Simulation summary

1. Fe2Co2N (P4/mmm), at 7.5 GPa: GGA-PBE density of states within about 0.2 eV of the Fermi level 0.870 states/eV per atom, largest spin moment on one atom 2.148 μB
2. Ag2In4Sn (I4mm), +2.4% biaxial strain in the (100) plane, other dimensions held: GGA-PBEsol density of states within about 0.2 eV of the Fermi level 0.465 states/eV per atom, energy relative to the unstrained cell 9.508 meV/atom, mean in-plane stress, positive in tension 2.541 GPa
3. rhombohedral NiRuGe4 (R-3m), +2% uniaxial strain along [11-20]: GGA-PBE density of states within about 0.2 eV of the Fermi level 0.483 states/eV per atom, energy relative to the unstrained cell 1.079 meV/atom, uniaxial stress, positive in tension 0.996 GPa
4. rock-salt HfN (Fm-3m): revPBE density of states within about 0.2 eV of the Fermi level 0.318 states/eV per atom, mean Fermi velocity 10.52 10⁵ m/s
5. tetragonal Al2RuCo (P4/mmm): r²SCAN density of states within about 0.2 eV of the Fermi level 0.469 states/eV per atom, mean Fermi velocity 4.564 10⁵ m/s
6. NbMoCo6 (P-6m2), -3.6% uniaxial strain along [11-20], other dimensions held: GGA-PBE (remark: doubtful) density of states within about 0.2 eV of the Fermi level 0.870 states/eV per atom, largest spin moment on one atom 0.359 μB
7. trigonal MoPdTe4 (P-3m1), at 2 GPa: LDA density of states within about 0.2 eV of the Fermi level 0.608 states/eV per atom
8. hcp lithium metal: AM05 density of states within about 0.2 eV of the Fermi level 0.492 states/eV per atom, mean Fermi velocity 7.638 10⁵ m/s
9. LiPbP (P42/mmc): r²SCAN density of states within about 0.2 eV of the Fermi level 0.164 states/eV per atom
10. tetragonal PbSc2SrO6 (P4/mmm), at 6 GPa: GGA-PBEsol density of states within about 0.2 eV of the Fermi level 0.969 states/eV per atom
11. monoclinic Zr2Hf2Si3Ge (Pm): GGA-PBEsol density of states within about 0.2 eV of the Fermi level 0.264 states/eV per atom
12. hexagonal NiPdSi (P-62m), +2% biaxial strain in the (11-20) plane: AM05 density of states within about 0.2 eV of the Fermi level 0.257 states/eV per atom
13. monoclinic Al8YRb (C2/m): LDA density of states within about 0.2 eV of the Fermi level 0.274 states/eV per atom
14. NaLiFe2P2 (P4mm): GGA-PBEsol density of states within about 0.2 eV of the Fermi level 0.448 states/eV per atom
15. trigonal CuNiCo (P3m1): r²SCAN density of states within about 0.2 eV of the Fermi level 0.919 states/eV per atom, mean Fermi velocity 3.441 10⁵ m/s, spin polarisation near the Fermi level -69.40 %, largest spin moment on one atom 1.913 μB
16. tetragonal ordered Sn0.25Ge0.75 (P-4m2), +2% biaxial strain in the (100) plane: LDA density of states within about 0.2 eV of the Fermi level 0.047 states/eV per atom, energy relative to the unstrained cell 8.313 meV/atom, mean in-plane stress, positive in tension 2.645 GPa
17. tetragonal Th2SbPTe2 (P-4m2), on the lattice of Th2AsPTe2: r²SCAN density of states within about 0.2 eV of the Fermi level 0.292 states/eV per atom
18. hexagonal TaWSe2Te2 (P-6m2), +1.6% uniaxial strain along [1-100]: optB86b-vdW density of states within about 0.2 eV of the Fermi level 0.555 states/eV per atom, energy relative to the unstrained cell 2.567 meV/atom, uniaxial stress, positive in tension 2.107 GPa
19. Li4Cu2AgAl (R-3m): GGA-PBEsol density of states within about 0.2 eV of the Fermi level 0.354 states/eV per atom
20. tetragonal InNiLa2Sb4 (P-4m2): GGA-PBEsol density of states within about 0.2 eV of the Fermi level 0.282 states/eV per atom
21. orthorhombic NiCoGeSi (Pmn2_1): GGA-PBE density of states within about 0.2 eV of the Fermi level 0.393 states/eV per atom
22. C1b MnNiSb: AM05 density of states within about 0.2 eV of the Fermi level 0.247 states/eV per atom, mean Fermi velocity 8.118 10⁵ m/s, spin polarisation near the Fermi level 93.15 %, largest spin moment on one atom 3.583 μB [measured: ordered moment 3.85 μB (half-Heusler, for Mn, spin moment only, XMCD sum rules)]
23. cubic Nb3Sb (Pm-3n), -2% biaxial strain in the (111) plane: r²SCAN density of states within about 0.2 eV of the Fermi level 0.501 states/eV per atom, energy relative to the unstrained cell 13.80 meV/atom, mean in-plane stress, positive in tension -6.263 GPa
24. monoclinic NbTa2Ge3Si3 (C2), +1% uniaxial strain along [100]: GGA-PBEsol density of states within about 0.2 eV of the Fermi level 0.366 states/eV per atom, energy relative to the unstrained cell 1.335 meV/atom, uniaxial stress, positive in tension 2.983 GPa
25. rhombohedral ordered In0.2Al0.8 (R-3m): GGA-PBE density of states within about 0.2 eV of the Fermi level 0.438 states/eV per atom
26. orthorhombic WHfSbP (Imm2), +2.4% biaxial strain in the (001) plane: GGA-PBE density of states within about 0.2 eV of the Fermi level 0.178 states/eV per atom, energy relative to the unstrained cell 17.52 meV/atom, mean in-plane stress, positive in tension 6.149 GPa
27. trigonal Ge2Ga2Se5 (P-3m1): SCAN density of states within about 0.2 eV of the Fermi level 0.147 states/eV per atom
28. orthorhombic gold dioxide (Fmmm): LAK density of states within about 0.2 eV of the Fermi level 0.759 states/eV per atom, mean Fermi velocity 2.532 10⁵ m/s
29. monoclinic V2Ta2CN3 (C2/m): r²SCAN density of states within about 0.2 eV of the Fermi level 0.416 states/eV per atom
30. PtVS2Se2, 2D slab, on the lattice of VSnS2Se2: LDA density of states within about 0.2 eV of the Fermi level 0.385 states/eV per atom, spin polarisation near the Fermi level 81.48 %, largest spin moment on one atom 1.095 μB
31. PdIn (Pm-3m): r²SCAN density of states within about 0.2 eV of the Fermi level 0.315 states/eV per atom, mean Fermi velocity 11.04 10⁵ m/s, shear modulus (Hill average) 33.93 GPa, Young's modulus (Hill average) 93.81 GPa, elastic constant C11 154.4 GPa, elastic constant C12 122.3 GPa
32. orthorhombic ordered TiSe0.5S0.5 (Imm2), -1.5% biaxial strain in the (100) plane: LDA (remark: doubtful) density of states within about 0.2 eV of the Fermi level 0.189 states/eV per atom